| formula | case | method | mean formation energy per adsorbate (10.7 per nm², against NH3(g) and H2(g)) [eV] | mean formation energy per adsorbate (12.5 per nm², against NH3(g) and H2(g)) [eV] | mean formation energy per adsorbate (14.3 per nm², against NH3(g) and H2(g)) [eV] |
|---|---|---|---|---|---|
| NH$_2$ on Mo(110) | simulation cell of 1.12 nm² in the surface plane | r2SCAN+rVV10//rev-vdW-DF2 | -0.96 | -0.80 | -0.61 |